| formula | symmetry | system | theory | remark | result |
|---|---|---|---|---|---|
| Ti5Cu | Cmmm | (100) surface, 8.0 Å film | DFT-HSE06 | - | theoretical band gap 0.00 eV |
| ordered Ba$_{0.75}$Ca$_{0.25}$F$_2$ | I4/mmm | neutral Ba vacancy (site 1 of 2), 24-atom supercell, elemental reference states | GAM | - | E$_{form}$ 12.86 eV |
| ordered In$_{0.125}$Ga$_{0.875}$Te$_{0.5}$S$_{0.5}$ | P3m1 | substitutional Br impurity at the Te site (site 2 of 4), substitution level 1/12 | rVV10 | - | energy of substitution -0.27 eV |
| Mg$_3$HfTi$_2$N$_6$ | C2/m | substitutional S impurity at the N site (site 2 of 2), substitution level 1/18 | LMBJ | - | theoretical largest E$_g$ near the Fermi energy 1.572 eV; theoretical energy gap between occupied and unoccupied states 0.000 eV |
| NiAl$_4$ | I4/mmm | (110) surface plane, d$_{slab}$ = 5.9 Å | DFT (LDA) | - | surface energy σ 1.50 J/m2 |
| TaNb$_2$ | I4/mmm | - | DFT-r2SCAN | - | N(E) within ~0.2 eV of E$_F$ 1.405 states/eV per atom; Fermi-surface average of v$_F$ 4.844 10⁵ m/s |
| SrAgBi | F$\bar{4}$3m | (110) surface plane, d$_{slab}$ = 12.5 Å | optB88-vdW | doubtful: the gap is so narrow that the bands may be crossed or inverted | theoretical E$_g$^dir 0.115 eV |
| ZrSnS$_2$Se$_2$ | Cc | substitutional Sb impurity at the Sn site, substitution level 1/4 | DFT-r2SCAN | - | theoretical energy gap between occupied and unoccupied states 0.000 eV |
| 6R-tantalum disulfide | R3m | substitutional Lu impurity at the Ta site (site 1 of 2), substitution level 1/8 | SevenNet-0 (machine-learned potential) | doubtful: it includes the strain energy of another functional's geometry | energy of substitution -0.82 eV |
| MgZn$_2$F$_6$ | P$\bar{3}$1m | - | DFT-HSE06 | - | theoretical band gap 6.99 eV |
| Y$_3$Cu$_4$Si$_2$ | C2/m | - | DFT (LDA) | - | enthalpy of formation -0.55 eV atom⁻¹ |
| MgAg$_2$GaF$_7$ | Imma | - | DFT-PBEsol | - | theoretical largest E$_g$ near the Fermi energy 1.533 eV; theoretical energy gap between occupied and unoccupied states 1.533 eV |